the gas-phase dissociative electron attachment e⁻ + GaF3(OMe2) → GaF2(OMe2)⁻ (as loosely held pieces) + F; PBE0-D3(BJ)//ωB97X-D3(BJ) (remark: not checked against measurements); thermochemical onset at 0 K: 3.06 eV
gas-phase dissociative ionization e⁻ + SeMe(SMe) → Se(SMe) + CH3⁺ + 2 e⁻; PBE0-D3(BJ)//ωB97X-D3(BJ) (remark: not checked against measurements); thermochemical onset at 0 K: 12.23 eV
gas-phase dissociative electron attachment e⁻ + SiMe2(NC4H8) → SiMe2 + NC4H8⁻, ligand: pyrrolidino; CCSD(T)//ωB97X-D3(BJ) (remark: not checked against measurements); thermochemical onset at 0 K: 2.28 eV
the gas-phase dissociative electron attachment e⁻ + RuCpMe(CO) → RuMe(CO) + Cp⁻; PBE0-D3(BJ)//ωB97X-D3(BJ) (remark: not checked against measurements); thermochemical onset at 0 K: 1.91 eV
gas-phase dissociative electron attachment e⁻ + SnH3Et → SnH3⁻ + C2H5; B2GP-PLYP-D3(BJ)//ωB97X-D3(BJ) (remark: not checked against measurements); thermochemical onset at 0 K: 0.90 eV
dissociative electron capture by Mo(CF₃)F₅ in the gas phase giving MoF₅ + CF₃⁻; PBE0-D3(BJ)//ωB97X-D3(BJ) (remark: not checked against measurements); thermochemical onset at 0 K: -0.70 eV
electron-induced heterolytic dissociation AuCl(CO) → AuCl⁻ + CO⁺ in the gas phase; CCSD(T)//ωB97X-D3(BJ) (remark: not checked against measurements); thermochemical onset at 0 K: 14.11 eV
dissociative electron capture by InF(OH) in the gas phase giving InF + OH⁻; CCSD(T)//ωB97X-D3(BJ) (remark: not checked against measurements); thermochemical onset at 0 K: -0.31 eV
gas-phase dissociative electron attachment e⁻ + Ta(OMe)5 → Ta(OMe)4⁻ + OCH3; B2GP-PLYP-D3(BJ)//ωB97X-D3(BJ) (remark: not checked against measurements); thermochemical onset at 0 K: 3.89 eV
the gas-phase ion-pair formation e⁻ + OAc → CH3CO⁺ + O⁻ + e⁻, parent molecule: the neutral radical of the acetato ligand; ωB97M-V//ωB97X-D3(BJ) (remark: not checked against measurements); thermochemical onset at 0 K: 9.81 eV
GeH₂(NH₂) + H⁺ + 2e⁻ channel in the electron ionization of gas-phase GeH₃(NH₂); ωB97M-V//ωB97X-D3(BJ) (remark: not checked against measurements); thermochemical onset at 0 K: 16.85 eV
gas-phase dissociative ionization e⁻ + SiH2Me → SiH2⁺ + CH3 + 2 e⁻; B2GP-PLYP-D3(BJ)//ωB97X-D3(BJ) (remark: not checked against measurements); thermochemical onset at 0 K: 11.68 eV
gas-phase dissociative ionization e⁻ + Sb(vinyl)Cl2 → SbCl2 + C2H3⁺ + 2 e⁻; B2GP-PLYP-D3(BJ)//ωB97X-D3(BJ) (remark: not checked against measurements); thermochemical onset at 0 K: 11.41 eV
the gas-phase dissociative electron attachment e⁻ + EtCOOH → C2H5 + HOCO⁻, parent molecule: propionic acid; r2SCAN-D4//ωB97X-D3(BJ) (remark: not checked against measurements); thermochemical onset at 0 K: 2.42 eV
electron-impact polar dissociation of BrCl gas to Cl⁻ + Br⁺; B2GP-PLYP-D3(BJ)//ωB97X-D3(BJ) (remark: not checked against measurements); thermochemical onset at 0 K: 10.21 eV
SnI₃⁻ + F dissociation channel of electron attachment to an isolated SnFI₃ molecule; r2SCAN-D4//ωB97X-D3(BJ) (remark: not checked against measurements); thermochemical onset at 0 K: 0.62 eV
gas-phase dissociative electron attachment e⁻ + ZrMe(OMe) → Zr(OMe) + CH3⁻; CCSD(T)//ωB97X-D3(BJ) (remark: not checked against measurements; a ground state's spin is unsure); thermochemical onset at 0 K: 2.56 eV
gas-phase dissociative ionization e⁻ + SbCl2(NHMe) → SbCl2⁺ + NHMe + 2 e⁻; CCSD(T)//ωB97X-D3(BJ) (remark: not checked against measurements); thermochemical onset at 0 K: 10.98 eV
gas-phase dissociative electron attachment e⁻ + SnH3(NHtBu) → SnH2(NHtBu)⁻ + H; r2SCAN-D4//ωB97X-D3(BJ) (remark: not checked against measurements); thermochemical onset at 0 K: 1.11 eV
the gas-phase dissociative electron attachment e⁻ + tBuCl → CH3CClCH3 + CH3⁻, parent molecule: tert-butyl chloride; B2GP-PLYP-D3(BJ)//ωB97X-D3(BJ) (remark: not checked against measurements); thermochemical onset at 0 K: 3.63 eV
gas-phase DI channel e⁻ + CHClBr → 2e⁻ + CHCl⁺ + Br; PBE0-D3(BJ)//ωB97X-D3(BJ) (remark: not checked against measurements); thermochemical onset at 0 K: 12.25 eV
gas-phase dissociative electron attachment e⁻ + AcOMe → CH3OC(O)CH2 + H⁻, parent molecule: methyl acetate; r2SCAN-D4//ωB97X-D3(BJ) (remark: not checked against measurements); thermochemical onset at 0 K: 3.27 eV
the gas-phase dissociative ionization e⁻ + InCl3(OH2) → InCl3⁺ + H2O + 2 e⁻; ωB97M-V//ωB97X-D3(BJ) (remark: not checked against measurements); thermochemical onset at 0 K: 11.82 eV
dissociative electron capture by gaseous NbF₅(C₂H₄) to form the NbF₅⁻ anion and neutral C₂H₄; r2SCAN-D4//ωB97X-D3(BJ) (remark: not checked against measurements); thermochemical onset at 0 K: -1.18 eV